{"formula": "NbRuSb", "sg": "F4̄3m, #216", "xc": "r2SCAN+rVV10, harmonic", "max. phonon freq. (r2SCAN) [1/cm]": 301, "phonon ω_min (r2SCAN, negative if imaginary, else 0) [1/cm]": 0, "r2SCAN wavenumber of the lowest Γ-point optical phonon (negative when imaginary) [1/cm]": 191, "Sb phonon band center from r2SCAN [1/cm]": 163, "RMS displacement of Sb along one axis at 0 K (r2SCAN) [angstrom]": 0.0314, "mean force constant of Sb (r2SCAN) [N/m]": 212}